Simulation summary

## niobium metal (Nb), substitutional Li (Li_{Nb})
PBEsol results
remark: this method makes the host too soft in shear; a doubtful electronic state; this method missed its lab check
dE_f/dε for biaxial strain in the (110) plane, tension positive: 16 meV/%
∂E_form/∂ε for [100] uniaxial loading with free lateral relaxation, tensile strain positive: 10 meV/%